Computed values

clean Si(001)-2×1, band of the wag of SiH2 bonded to C and Ge (mixed with the rock of CH3 bonded to Si; Si-C stretch of CH3 bonded to Si; one mode per cell) at the reacting site after the step SiH3CH3(g) → SiH2CH3* + H* (at neighbouring atoms of two dimers in one row (bare Ge and bare Ge)), 2.4 nm² cell / rev-vdW-DF2 (remark: the product may have lower forms) / harmonic normal-mode frequency 645 cm^-1
ZrSiO4 (space group I41/amd), interstitial H next to interstitial H, charge 0, C2 symmetry, local vibrational mode: the highest of 2, mainly a stretch of H-H / HSE06 at r2SCAN's lattice / mode frequency (harmonic) 4436 cm^-1
Rh(100): cyclo[CH₂CH₂CH₂CH₂CH₂CH₂]* → cyclo[CH₂CH₂CH₂CH₂CH₂CH]* + H* / rev-vdW-DF2 (remark: not checked against measurements) / energy change of the surface reaction, each species adsorbed on its own -0.06 eV
amorphous oxide with a metal composition of In:Ga:Zn = 1:1:4, Zn atom (neighbours O at 1.83, 2.02, 2.07 and 2.07 Å; nearest metal Zn at 2.60 Å; 2.44 Å from the defect) at interstitial H (charge +1; as a hydroxyl; nearest metals Zn at 2.4 Å, Zn at 2.4 Å, Zn at 2.5 Å, Zn at 2.7 Å and In at 2.7 Å) / HSE06 on r2SCAN geometries (remark: such values missed their lab check; a learned potential made the glass; the sign means little, as η is near 1) / ⁶⁷Zn C_Q 29.3 MHz / asymmetry parameter η of the electric field gradient tensor 1
amorphous In-Ga-Zn oxide (In:Ga:Zn = 1:4:1), O atom (bonded to 1 In, 1 Ga and 1 Zn at 1.82 to 2.14 Å), defect-free, quenched sample 8 / LAK on r2SCAN geometries (remark: such values missed their lab check; a learned potential made the glass) / ¹⁷O QCC (C_Q) 5.07 MHz
monoclinic ZrO2 (space group P21/c), La on Zr's site next to interstitial H, charge -1, spin 1/2, about C1 symmetry, nucleus: Zr with 7 O at 2.06 to 2.28 Å, 3.58 Å from the atom with the most spin / r2SCAN on HSE06 geometries (remark: hardly checked against measurements for such a metal; this charge is never the stable one; the orbital term is left out, and may be large; the isotropic part lacks core polarization; in a test radical the isotropic part was over 25% off the all-electron value) / b(⁹¹Zr) (axial hf coupling, A∥ = a + 2b) 0.71 MHz
the reaction Al(CH3)3* → Al(CH3)2* + CH3* on Al-terminated Al3Ta(110) precovered with 17.9 Ta per nm², 1.4 nm² cell / harmonic transition-state theory on rev-vdW-DF2 (remark: this method missed its lab check on clean surfaces' barriers; an adsorbed state may be short-lived; it may split as it lands; no saddle, as the path falls straight to the products) / decadic logarithm of the forward rate coefficient in s⁻¹ at 200 °C 10.7 / decadic logarithm of the forward rate coefficient in s⁻¹ at 300 °C 11.1 / decadic logarithm of the forward rate coefficient in s⁻¹ at 400 °C 11.4
(0001) surface of α-quartz SiO₂, originally bare and siloxane-terminated, then dosed with 7.0 HCl per nm², recoil ejection of HCl from the surface, kick along the outward normal to the group HCl as a whole, which has no covalent bonds to the surface and whose Cl is outermost, 1.44 nm² cell at 0 K / PBEsol on r2SCAN geometries (remark: not checked against measurements) / frozen-fragment dissociation energy for loss of neutral HCl 0.31 eV
amorphous Nb2O5, reaction Nb-O + CH3OH → Nb-OCH3 + H-O of one molecule with one Nb-O bond, at one 1.83 Å bond picked as typical, with the attacked Nb bonded to 5 O, and the leaving O to 2 Nb at an angle of 136° to the bond, in the product / r2SCAN+rVV10 (remark: a learned potential made the glass; other bonds change too; the attacked bond doesn't fully break; the search may have missed a lower form) / q_Bader(attacked Nb) 2.84 e / Bader charge on the leaving O atom -1.28 e / Bader charge on the O atom of the molecule -1.16 e / Bader charge of the transferred hydrogen 0.67 e
H₂O₂ adsorbed on Ir(111) with an O precoverage of 9.7 nm⁻², 1.03 nm² cell / rev-vdW-DF2 (remark: this method missed its lab check on clean surfaces; the layer rearranges into a higher form than its reference, and a lower one may exist; the search may have missed a lower arrangement of the layer) / adsorbate binding energy (negative = attractive) -0.36 eV / E_ads − E_ads(clean surface), positive if weaker 0.30 eV
C on O's site with added H near the interface of amorphous HfO2 on amorphous In3GaZn2O8, 2.5 Å into the amorphous In3GaZn2O8 from interface 1 / HISS (remark: one site in one model; includes a wider rearrangement of the stack; its depth differs with its charge; the passivant doesn't stay bonded at the defect; not checked against measurements) / passivation reaction energy referenced to H₂ molecules, with the Fermi level at mid-gap of amorphous In₃GaZn₂O₈ (negative = exothermic) -0.40 eV
Sn on Ga's site with added H near the interface of amorphous Al2O3 on β-Ga2O3(-201), 2.3 Å into the β-Ga2O3 from interface 1 / HSE06 (remark: one site in one model; shallow levels aren't counted; its depth differs with its charge) / stable charge across the gap of β-Ga2O3 2 e
bare β-Si3N4(0001), surface Si atom (bonded to 3 N, and to O of the adsorbate; 0.2 Å below the adsorbate-free surface's top heavy atom) beside intact adsorbed Ti(OiPr)4, coverage 0.67 per nm² / PBEsol ΔSCF on r2SCAN+rVV10 geometries (remark: its lab check passed, but had no case like this; the surface is metastable, as it has a lower form) / Si 2p3/2 binding energy (referenced to the vacuum level of the adsorbate-free surface, calibrated to one measured line) 106.98 eV / Si 2p3/2 core-level shift with respect to the substrate line 0.25 eV
amorphous oxide with a metal composition of In:Ga:Zn = 5:1:6, H on metal at an O vacancy holding one H (charge -1; with two electrons trapped on metals) / HSE06 on r2SCAN geometries (remark: such values missed their lab check, which had only other elements; a learned potential made the glass; most sites may ionize in a larger cell; some sites aren't minima in HSE06; some sites include a lasting rearrangement of the glass; most sites are probably less stable than at charge +1) / mean ²H abs(C_Q), 10 sites bonded to 1 In and 1 Zn 0.062 MHz / mean magnitude of the nuclear quadrupole coupling constant C_Q of ²H over the 3 sites bonded to 2 Zn 0.076 MHz
near-interface H_i at the GaN(0001)/Al₂SiO₅ interface, 2.4 Å into the GaN from interface 2, the N face, (000-1), of GaN against Al2SiO5, bonded to 1 Ga + 1 N at charge +1, bonded to 2 Ga at charge -1 / TASK (remark: one site in one model; shallow levels aren't counted) / equilibrium trap charge state with the Fermi level at Ev of GaN 1 e / stable defect charge state at EF = EC of GaN -1 e
cubic GaAs (space group F-43m, no. 216), Ge_Ga at the Ga core of the Lomer edge dislocation, Burgers vector 1/2⟨110⟩, line along ⟨110⟩, glide plane (001), core structure: 5/7 ring, one defect per 16.0 Å of line / r2SCAN (remark: this method missed its lab check in Si; the clean dislocation would itself be charged; includes the potential of a charged line, which depends on the cell; the crystal between the cell's cores is strongly sheared) / defect–dislocation binding energy for q = +1, positive for attraction 1.01 eV
bixbyite In₂O₃ (space group Ia-3, no. 206), (Hᵢ–C_O) defect complex, charge 0, spin 1/2, about C1 symmetry, nucleus: O with 4 In at 2.15 to 2.24 Å, 2.94 Å from the atom with the most spin / PBEsol on HSE06 geometries (remark: this charge is never the stable one) / ¹⁷O A_iso -31.5 MHz / anisotropic ¹⁷O hyperfine coupling constant b (A∥ = a + 2b) -15.7 MHz / electric quadrupole interaction constant eQV_zz/h of O-17 -1.33 MHz / integrated spin magnetization in the atom's Voronoi volume 0.101 electrons
cubic Y₂O₃ (space group Ia-3, no. 206), (N_O–Ge_Y) defect complex, charge -1, spin 1/2, on the Y site with 6 O at a mean 2.28 Å, about C1 symmetry, nucleus: O with 1 Ge at 1.95 Å and 3 Y at 2.31 to 2.48 Å, 1.95 Å from the atom with the most spin / r2SCAN on HSE06 geometries (remark: this charge is never the stable one) / electric quadrupole interaction constant eQV_zz/h of O-17 -4.92 MHz / integrated spin magnetization in the atom's Voronoi volume 0.101 electrons
a-In-Zn-O (cation ratio In:Zn = 1:3), O atom (bonded to 4 Zn; 3.04 Å from the defect) at an O vacancy with one H 3.0 Å away (charge -1; as H on metal; the missing O was bonded to 1 In and 3 Zn; the metals nearest to the vacant site are Zn at 1.4 Å, Zn at 1.5 Å, In at 2.1 Å, Zn at 2.5 Å and Zn at 3.2 Å) / r2SCAN (remark: not checked against measurements; a learned potential made the glass; it may ionize in a larger cell; metals trap two of the electrons, and in HSE06 such forms are almost never as stable as charge +1; without the cell's charged background, about 0.2 eV higher per unit of positive charge; with the core hole its sign may differ) / O 1s BE shift (initial state only) vs. mean O BE of the defect-free film 0.23 eV / O 1s BE shift (initial state only, same atom, defective minus pristine) -0.26 eV
the reactant complex of the gas-phase ligand exchange Sc(Me-amd)Cp2 + AlH3 → ScHCp2 + AlH2(Me-amd), singlet; Me-amd: N,N'-dimethylacetamidinate / PW6B95-D3(BJ)//ωB97X-D3(BJ) (remark: not checked against measurements) / enthalpy relative to the separated reactants at 298 K -109.4 kJ mol⁻¹
gaseous RhCp(CO)(NCMe), name: (acetonitrile)(carbonyl)(cyclopentadienyl)rhodium / r2SCAN-D4//ωB97X-D3(BJ) (remark: not checked against measurements; the ion may have a lower form) / adiabatic electron affinity including structural rearrangement of the anion 0.86 eV
a-In-Zn-O (cation ratio In:Zn = 2:1), O atom (bonded to 4 In; 2.80 Å from the defect) at an O vacancy with one H 2.7 Å away (charge -1; as H on metal; the missing O was bonded to 3 In and 1 Zn; the metals nearest to the vacant site are In at 1.5 Å, In at 2.1 Å, Zn at 2.2 Å, In at 2.4 Å and In at 3.7 Å) / r2SCAN (remark: such values missed their lab check; a learned potential made the glass; it may ionize in a larger cell; metals trap two of the electrons, and in HSE06 such forms are almost never as stable as charge +1) / ¹⁷O QCC (C_Q) 2.86 MHz / asymmetry parameter η of the electric field gradient tensor 0.57
one adsorbed V atom on an Al(100) substrate / r2SCAN+rVV10 / nearest-neighbour distance to Al at the saddle point for the most facile hop 2.52 Å / adatom height at the transition state of the easiest hop, relative to the clean surface's outermost atom 1.76 Å / absolute Hirshfeld spin moment of the adatom at the saddle point of the easiest hop 3.51 Bohr magnetons
Ge, S_Ge center, at the measured lattice, charge +1, Td symmetry / RPBE (remark: the cell may be too small) / average S–Ge bond length (4 bonds of the defect S, 64-site supercell, single k-point) 2.508 Å
orthorhombic Pd₂In (space group Pnma, no. 62) / r2SCAN+SOC (remark: not checked against measurements) / G/A (ballistic) across (111) 0.585 ×10¹⁵ S/m² / ⟨G/A⟩ in the ballistic limit, averaged over all plane normals 0.577 ×10¹⁵ S/m²
rutile GeO₂ (space group P4₂/mnm, no. 136), (Si_Ge–Sb_Ge) defect complex, charge +1 / r2SCAN (remark: such values missed their lab check) / average change in oxygen 1s binding energy from its perfect-crystal value for 2 atoms 1.2 Å from the defect center (initial-state approximation) 0.64 eV / average change in oxygen 1s binding energy from its perfect-crystal value for 2 atoms 2.3 Å from the defect center (initial-state approximation) 0.17 eV / average change in oxygen 1s binding energy from its perfect-crystal value for 2 atoms 2.5 Å from the defect center (initial-state approximation) 0.80 eV / average change in oxygen 1s binding energy from its perfect-crystal value for 2 atoms 3.0 Å from the defect center (initial-state approximation) 0.23 eV / average change in oxygen 1s binding energy from its perfect-crystal value for 2 atoms 3.2 Å from the defect center (initial-state approximation) 0.70 eV / average change in oxygen 1s binding energy from its perfect-crystal value for 3 atoms 3.6 Å from the defect center (initial-state approximation) 0.37 eV
ligand redistribution Rh(CH₂CHCH₂)(CO)₂(g) + SiCl(CH₃)₃(g) → RhCl(CO)₂(g) + Si(CH₂CHCH₂)(CH₃)₃(g) / PBE0-D3(BJ)//ωB97X-D3(BJ) (remark: not checked against measurements) / enthalpy of reaction at 298 K 136.1 kJ mol⁻¹
2H-WS₂ (space group P6₃/mmc, no. 194), (Vac_W–C_S) defect complex, 2H polytype, at the measured lattice, charge 0, C1 symmetry, local vibrational mode: the 6th highest of 6, mostly of atoms other than the defect's C, in a phonon gap / r2SCAN (remark: its lab check passed, but had no case like this) / harmonic isotope shift ν(¹³C) − ν(¹²C) for substitution of the defect C atom -1.0 cm^-1
HF₂⁻-mediated Si–O bond scission in aqueous SiF₃-OAl(OH)₂(H₂O) (a molecular model of aluminum silicate), 3 further explicit waters, etchant at 1 mol/L, a second alternative to the lowest path found, associative path / LC-ωPBE-D3(BJ)/SMD//B3LYP-D4 (remark: this method missed its lab check; the metal has fewer neighbors than in many solids, so may react far more easily than its film; the metal may hold too few waters; forms with a further bridge, which can be much lower, were left out) / Gibbs free energy of activation ΔG‡ at 25 °C for the greatest climb from the reactants or any previously reached minimum 52.4 kJ mol⁻¹
diamond (C), Ag_C center, net spin 1 μB at charge +2 and 2 μB at charge +1 / r2SCAN + one-dimensional multiphonon theory with HSE06 coupling (remark: the spin is unsure; the carrier changes its orbital on the way; from an extrapolated curve; such values missed their lab check badly, and real capture can be far faster) / hole capture cross section by direct multiphonon emission at 300 K for the defect in charge state +1 1.6e-18 cm²
beta-Ga2O3 (space group C2/m), W on Ga's site, charge 0, spin 3/2, on the Ga site with 6 O at a mean 2.00 Å, about Cs symmetry, nucleus: Ga with 4 O at 1.83 to 1.87 Å, 3.43 Å from the atom with the most spin, mean of 2 alike / PBEsol on HSE06 geometries (remark: the isotropic part lacks core polarization) / isotropic hyperfine parameter a(⁶⁹Ga) 18.1 MHz / axial hyperfine coupling constant b of ⁶⁹Ga (with A∥ = a + 2b) 0.59 MHz
a-In-Ga-O (cation ratio In:Ga = 1:5), O atom (bonded to 1 In and 2 Ga; 3.13 Å from the defect) at interstitial H (charge +1; as a hydroxyl; nearest metals Ga at 2.5 Å, Ga at 2.6 Å, In at 2.7 Å, Ga at 3.2 Å and Ga at 3.4 Å) / LAK on r2SCAN geometries (remark: such values missed their lab check; a learned potential made the glass; includes a lasting rearrangement of the glass) / ¹⁷O QCC (C_Q) 6.03 MHz